First-principles data

| compound | case | method | remark | reactive adsorption energy relative to the gas-phase molecule (negative = exothermic) [eV] |
|---|---|---|---|---|
| Si(100)-(2×1) with one H on each dimer atom and adsorbed GeCl4 | coverage 0.85 per nm², reacted: split into GeCl3 (on Si) and Cl (on Si), 1 Ge-Cl bond opened | RPBE-D3//r²SCAN+rVV10 | not checked against measurements; other products may be lower | -0.79 |